Q: What does r2SCAN with spin–orbit coupling give for NbCoNiGa (space group F-43m)?
A: The orbital moments (spins along [1 −1 −1], Co) is 0.046 μB, the orbital moments (spins along [1 −1 −1], Ni) is 0.009 μB, the orbital moments (spins along [110], Co) is 0.051 μB and the orbital moments (spins along [110], Ni) is 0.005 μB.

Task: estimate the r²SCAN result for Cm2Ni2Cu (space group Immm).
Answer: mean Bader charge (Cm) 1.06 e, mean Bader charge (Ni) -0.80 e and mean Bader charge (Cu) -0.52 e